r2SCAN-L predicts that SrCaPt2SiGe5 (Amm2) (remark: doubtful: it includes the strain energy of another functional's geometry) has a mixing energy relative to Sr2Pt2SiGe5 and Ca2Pt2SiGe5 in the Amm2 structure of 0.565 meV atom⁻¹.